DFT results

We ran vdW-DF-cx on ordered Ti0.25Zr0.75S0.25Se1.75 (P3m1) and found that its density of states within about 0.4 eV of the Fermi level is 0.220 states/eV per atom.

We ran N12 on ScSbSe (P4/nmm) and found that its density of states within about 0.4 eV of the Fermi level is 0.422 states/eV per atom.